Calculated properties

With HSE06, we obtain for a Si vacancy with added 2 H near the interface of HfO2/SiO2 on Si0.75Ge0.25(001) strained to Si (3.1 Å into Si0.75Ge0.25 from interface 1 (top (001) face of Si0.75Ge0.25, in contact with SiO2)) (remark: one site in one model; not checked against measurements) a binding energy (positive if bound) relative to 2 separate atoms of interstitial H 6.6 Å into the Si0.75Ge0.25 (Fermi level at the VBM of Si0.75Ge0.25) of 4.04 eV.